Calculated properties

| Crystal | Symmetry | System | Theory | Result |
|---|---|---|---|---|
| NaCuO | I4/mmm | biaxially strained by +1% in the (001) plane | PBEsol | strain normal to the (001) plane -0.530 % |
| tungsten disulfide (WS2) | - | 2D sheet | revPBE | electron affinity 3.87 eV |